Compound & Symmetry & System & Functional & Remark & Isotropic ³¹P hyperfine coupling a [MHz] & Axial ³¹P hyperfine coupling b (A∥ = a + 2b) [MHz] \\
\hline
zinc-blende GaP & F-43m & P on Ga's site, charge +1, spin 1/2, about C3v symmetry, nucleus: P with 3 Ga at 2.34 to 2.35 Å and 1 P at 2.57 Å, with the most spin & DD-PBE0 on HSE06 geometries & the isotropic part lacks core polarization & 587 & 122 \\
cubic indium(III) phosphide & F4̄3m, #216 & Cd_In–Cd_In complex, charge -1, spin 1/2, about C2v symmetry, nucleus: P with 3 In at 2.54 to 2.55 Å and 1 Cd at 2.58 Å, 4.14 Å from the atom with the most spin, mean of 2 alike & PBEsol on HSE06 geometries & probably depends on the cell's size; the isotropic part lacks core polarization; in a test radical the isotropic part was over 25% off the all-electron value & 38.3 & 27.3 \\